{"formula": "Na6SiTe", "sg": "Pmmm", "xc": "DFT-PBEsol", "volume per atom [Å³ per atom]": 37.1}